gas-phase dissociative electron attachment e⁻ + Sb(iPr)Cl2 → SbCl2⁻ + iPr / B2GP-PLYP-D3(BJ)//ωB97X-D3(BJ) (remark: not checked against measurements; a ground state's spin is unsure) / thermochemical threshold E_th(0 K): 0.46 eV
the gas-phase reaction YBr2 → YBr + Br / CCSD(T)//PBE0-D3(BJ) (remark: not checked against measurements) / bond strength as the dissociation enthalpy at T = 298 K: 404.5 kJ mol⁻¹
antiferrodistortive STO, Mg_Ti, charge -1, spin 1/2, about C1 symmetry, nucleus: Sr with 12 O at 2.61 to 2.92 Å, 2.61 Å from the atom with the most spin / PBEsol on HSE06 geometries (remark: this charge is never the stable one; some of the distortion may be the host's own) / ⁸⁷Sr QCC (eQV_zz/h): 14.6 MHz / N↑ − N↓ in the atom's Voronoi cell: -0.002 electrons
pair of neutral As and Rb atoms in vacuum, lowest-energy state found, with respect to the isolated atoms / scalar-relativistic ωB97M-V (remark: not checked against measurements) / potential energy of interaction with the atoms 1.3 Å apart: 47.46 eV / potential energy of interaction with the atoms 1.4 Å apart: 32.03 eV / potential energy of interaction with the atoms 1.5 Å apart: 21.65 eV / potential energy of interaction with the atoms 1.6 Å apart: 14.67 eV / potential energy of interaction with the atoms 1.8 Å apart: 6.782 eV / potential energy of interaction with the atoms 2 Å apart: 3.110 eV
the gas-phase dissociative ionization e⁻ + InH(OH) → InH + OH⁺ + 2 e⁻ / B2GP-PLYP-D3(BJ)//ωB97X-D3(BJ) (remark: not checked against measurements) / thermochemical threshold E_th(0 K): 15.33 eV
adsorbate-free Ir(111), C atom (bonded to 3 H and Pt; C-Pt 2.05 Å) of intact adsorbed Pt(MeCp)Me3, surface concentration Γ = 0.98 nm⁻² / r2SCAN+rVV10 / d_C-H: 1.09 Å / vertical position with respect to the top non-H surface atom prior to adsorption: 5.4 Å
a 6-atom Ni cluster on bare α-Al2O3(0001), lowest form found, unreacted with the surface / DFT (PBEsol) (remark: the same calculation in r2SCAN+rVV10 missed its lab check; the flat form isn't level) / energy released per atom when isolated adatoms aggregate into the cluster (positive if exothermic): 1.82 eV / E_(N−1) + E_1 − E_N (adsorbed clusters and isolated adatom): 2.47 eV / formation energy per metal atom (reference: bulk metal): 1.66 eV / cohesive energy per atom of the adsorbed cluster, including its bonding to the surface, vs. free atoms (positive = bound): 3.80 eV / ΔE of fission into supported clusters of size 4 and 2: 2.53 eV / ΔE of fission into supported clusters of size 3 and 3: 3.07 eV
amorphous In2O3, In atom (bonded to 6 O; 3.98 Å from the defect) at interstitial H (charge -1; as H on metal; nearest metals In at 1.9 Å, In at 2.0 Å, In at 2.8 Å, In at 2.8 Å and In at 3.1 Å) / r2SCAN meta-GGA (remark: such values missed their lab check, which had only other elements; a learned potential made the glass; usually not the lowest form at this charge; includes a lasting rearrangement of the glass) / quadrupole coupling constant C_Q of ¹¹⁵In: 188 MHz / quadrupolar asymmetry: 0.60
non-crystalline In–Ga–Zn oxide with [In]:[Ga]:[Zn] = 3:1:1, O atom (bonded to 2 In and 2 Ga; 2.77 Å from the defect) at interstitial H (charge -1; as H on metal; nearest metals Zn at 1.7 Å, In at 1.9 Å, In at 3.0 Å, In at 3.3 Å and Ga at 3.4 Å) / r2SCAN meta-GGA (remark: not checked against measurements; a learned potential made the glass; usually not the lowest form at this charge; without the cell's charged background, about 0.2 eV higher per unit of positive charge; with the core hole its sign may differ) / initial-state O 1s core-level binding energy shift relative to the O average in the defect-free film: -0.02 eV / defect-induced initial-state shift in the O 1s binding energy of the same atom: 0.03 eV
TiC (titanium monocarbide) in #225, O randomly substituted for C, 6% of C sites, equivalent to 2.9 per 100 total lattice sites, no thermal vibrations, isotropic average / LDA + Kubo-Greenwood on PBEsol geometries (remark: not checked against measurements; over 15% unsure, as the sampled cells differ; the extrapolation to zero broadening is over 20% unsure; may be somewhat high, as the method gives the perfect crystal a resistivity too) / residual (zero-temperature) resistivity: 40.5 μΩ-cm / residual resistivity per unit defect concentration: 14 μΩ cm per % of sites
hydroxylated wurtzite ZnO(0001), with 5.6 bridging OH per nm², band of the O-H stretch of OH bonded to three Zn (one mode per cell) at the reacting site after the step O-H* + MoO2Cl2 → O-MoO2Cl* + HCl, 1.1 nm² cell / DFT (PBEsol) (remark: such values missed their lab check in r2SCAN+rVV10; the slab has an unscreened polarization field; the product may have lower forms) / band position (harmonic approximation): 3661 1/cm
Cu (copper) in #225, S_i diffusion / PBEsol + harmonic transition-state theory on rescaled r2SCAN geometries and vibrations (remark: not checked against measurements; the small cell strains the saddle, raising its energy; most of the impurity would be trapped at vacancies, so a measured diffusivity would be lower) / log10 of the diffusion coefficient in m²/s at 100 °C: -14.7 / log10 of the diffusion coefficient in m²/s at 400 °C: -10.8 / log10 of the diffusion coefficient in m²/s at 800 °C: -9.1 / diffusion activation energy Q (from the slope of the Arrhenius plot at 400 °C): 0.63 eV / log10 of the diffusion pre-exponential factor D_0 (m²/s) at 400 °C: -6.1
reaction 8/7 MoSi2(s) + MoI4(g) → 3/7 Mo5Si3(s) + SiI4(g) / optB88-vdW//rev-vdW-DF2 (remark: this method missed its lab check, putting depositions too far uphill) / electronic contribution to the reaction energy: -1.18 eV / free energy of reaction, ΔG_r, at 200 °C and a partial pressure of 1 bar for each gas: -1.09 eV / free energy of reaction, ΔG_r, at 300 °C and a partial pressure of 1 bar for each gas: -1.07 eV / free energy of reaction, ΔG_r, at 400 °C and a partial pressure of 1 bar for each gas: -1.05 eV
gaseous Cu(hfac)2, 10 Pa in 100 Pa of N2, hfac: hexafluoroacetylacetonate / unimolecular rate theory on ωB97M(2)//PBE0-D3(BJ) (remark: the same calculation in ωB97M-V missed its lab check on main-group rates) / log10 of an upper bound on the total one-step unimolecular decomposition rate in s⁻¹ at 100 °C: -16.5 / log10 of an upper bound on the total one-step unimolecular decomposition rate in s⁻¹ at 200 °C: -8.5 / log10 of an upper bound on the total one-step unimolecular decomposition rate in s⁻¹ at 300 °C: -3.4 / log10 of an upper bound on the total one-step unimolecular decomposition rate in s⁻¹ at 400 °C: 0.3 / T(k_tot,upper = 0.01 s⁻¹) for one-step unimolecular decomposition: 335 °C
electron-induced heterolysis In(OAc)3 → In(OAc)2⁺ + OAc⁻ in the gas phase / B2GP-PLYP-D3(BJ)//ωB97X-D3(BJ) (remark: not checked against measurements) / thermochemical threshold E_th(0 K): 7.89 eV
adsorbate-free Rh(111), surface Rh atom (bonded to 9 Rh, and to I of the adsorbate; level with the adsorbate-free surface's top heavy atom; one of 9 alike) beside reacted SiI4 (split into ISi (on Rh) and 3 × I (on Rh)), surface concentration Γ = 1.01 nm⁻² / RPBE ΔSCF on r2SCAN+rVV10 geometries (remark: its lab check passed, but had no case like this; other products may be lower) / BE(Rh 3d5/2) relative to the Fermi edge with single-line experimental calibration: 306.88 eV / E_B(Rh 3d5/2) − E_B(substrate Rh 3d5/2): -0.34 eV
reaction 2 Al(CH3)3(g) + 5 MoO2Br2(g) → Mo(s) + 4 MoOBr2(g) + 2 AlBr(g) + 6 CO(g) + 9 H2(g) / RPBE//rev-vdW-DF2 (remark: this method missed its lab check, putting depositions too far uphill) / electronic contribution to the reaction energy: 18.76 eV / free energy of reaction, ΔG_r, at 200 °C and a partial pressure of 1 bar for each gas: 7.87 eV / free energy of reaction, ΔG_r, at 300 °C and a partial pressure of 1 bar for each gas: 5.99 eV / free energy of reaction, ΔG_r, at 400 °C and a partial pressure of 1 bar for each gas: 4.10 eV
GaMe3 adsorbed on bare Ge(100), with buckled dimers (p(2×2)), coverage 0.78 per nm², reacted: split into GaC2H6 (on Ge) and CH3 (on Ge), 1 Ga-C bond opened / ωB97M-V//r2SCAN+rVV10 (remark: the same calculation in r2SCAN+rVV10 missed its lab check; other products may be lower) / energy change on reactive adsorption of the gas-phase molecule (negative if exothermic): -2.18 eV
amorphous Ta2O5 with 4.7 OH/nm², reaction O-H* + MoO2Cl2 → O-MoOCl2(OH)*, 1.27 nm² supercell / HSE06-D3(BJ)//r2SCAN+rVV10 (remark: r2SCAN+rVV10 missed its lab check on barriers; a lower path may exist; a proton moves first, over the path's highest saddle; one patch of a glass that a learned potential made; other bonds change too; the slab has a lower form) / transition-state energy (relative to the separated reactants, after a proton's move): -1.74 eV
wurtzite AlN in which Be replaces 8.33% of the cations and O replaces 8.33% of the anions, no applied stress, one SQS realization with cell contents Al44Be4N44O4 / r2SCAN+rVV10 / cell volume normalized per cation site: 20.38 Å^3 / axial ratio c/a: 1.595 / average internal structural parameter u: 0.3795
gas-phase dissociation In(MeCp)Me → InMe + MeCp / B2GP-PLYP-D3(BJ)//ωB97X-D3(BJ) (remark: not checked against measurements) / energy required to break the bond at T = 0 K: 1.19 eV
methylated amorphous SiO2 (a model of SiOCH), with 2.8 Si-CH3 and 1.4 OH per nm², reaction O-H* + Ru(EtCp)2 → O-Ru(EtCp)* + EtCpH (Ru(EtCp)2 = bis(ethylcyclopentadienyl)ruthenium) at a full inhibitor layer of acetic acid (bound by AcOH + OH* → C2H3O2* + H2O; 0.7 per nm²), 1.45 nm² cell, gas at 10 Pa / transition-state theory on r2SCAN+rVV10 (remark: not checked against measurements; one patch of a glass that a learned potential made; the slab may have a lower form; with estimated vibrations) / log10 of the net rate per site in s⁻¹ at 150 °C, ignoring competing reactions: -25.1 / log10 of the net rate per site in s⁻¹ at 250 °C, ignoring competing reactions: -19.5 / log10 of the net rate per site in s⁻¹ at 350 °C, ignoring competing reactions: -15.7
interstitial hydrogen in amorphous gallium zinc oxide (Ga:Zn = 2:1), mean over sites, Fermi level at the conduction band minimum, against ½H2 / HISS (remark: a learned potential made the glass; not checked against measurements) / formation energy in charge state +1: 0.29 eV / formation energy in charge state -1: 0.00 eV / ΔE_f for q = -1, considering only hydridic H for q = -1: 0.17 eV
gas-phase reaction SiCl3OC(CH3)(CHC(CH3)(O)) → SiCl3OC(CH3)(CHC(CH2)(O)) + H / CCSD(T)//PBE0-D3(BJ) (remark: not checked against measurements) / ΔH_298K of reaction: 385.4 kJ mol⁻¹
a shorted capacitor of polar (Pca21) ZrO2 (111) between Pt(111) electrodes, 6 cation planes thick, fcc Pt strained to fit the film, abrupt single-domain model, polarization counted from cubic fluorite / PBEsol on r2SCAN+rVV10 geometries (remark: the same calculation in r2SCAN+rVV10 missed its lab check; includes any change in the interface's bonding) / change in electron Schottky barrier height on polarization reversal (P away from minus toward the electrode): 0.08 eV
pair of neutral Cs and Os atoms in vacuum, lowest electronic state obtained, classical binary collision, repulsive part of the potential only, cesium on osmium at rest, incident energy in the lab frame / scalar-relativistic r2SCAN (remark: not checked against measurements) / S_n at 170 eV: 472 eV Å² / S_n at 510 eV: 940 eV Å² / S_n at 1699 eV: 1820 eV Å² / S_n at 5096 eV: 3080 eV Å²
NH3 adsorbed on Si-terminated C54-TiSi2(111) / detailed balance with unit sticking on rev-vdW-DF2 (remark: this method missed its lab check on binding energies) / desorption rate constant at 200 °C, log10(k/s⁻¹): 9.6 / desorption rate constant at 300 °C, log10(k/s⁻¹): 10.6 / desorption rate constant at 400 °C, log10(k/s⁻¹): 11.3
S substituting for Cu at the (211) twin boundary in θ-CuAl2, Cu-site substitution at the loosest site, GB area per solute 0.74 nm² / r2SCAN meta-GGA (remark: not checked against measurements; the solute relaxes over 1 Å off that site) / E_seg relative to a substitutional site in bulk CuAl2 (negative if bound): -0.06 eV
decomposition SiHCH3* → SiCH3* + H* over Si-terminated PtSi(011), indexed with b < a < c / rev-vdW-DF2 / Si-H bond length in the transition state (breaking bond): 2.35 Å / ν_imag of the transition state (magnitude, slab frozen): 94 1/cm / net charge on the adsorbate at the saddle point (Bader partitioning): 0.42 e / change in forward activation energy on including zero-point energy: -0.05 eV
bare Co(0001), surface Co atom (bonded to 9 Co, and to N of the adsorbate; 0.4 Å above the adsorbate-free surface's top heavy atom) beside intact adsorbed SiMe3(NMe2), coverage 1.19 per nm² / PBEsol ΔSCF on r2SCAN+rVV10 geometries (remark: its lab check passed, but had no case like this; its calibration, in a metal, may not carry over; about the mean of a spin-split line) / BE(Co 2p3/2) relative to the Fermi edge with single-line experimental calibration: 778.14 eV
Si0.5Ge0.5(100)-2×1 surface with one hydrogen atom bonded to each end of every dimer, GeH4 adsorbed, 1.22 nm² supercell / r2SCAN+rVV10 (remark: not checked against measurements; one random arrangement of the alloy) / non-dissociative adsorption energy (negative if bound): -0.21 eV
baddeleyite-type hafnia, N_i, charge state +3, C1 symmetry / HSE06 at r2SCAN's lattice / mean separation of the defect's nitrogen atom from 2 neighbouring oxygen atoms: 1.250 Å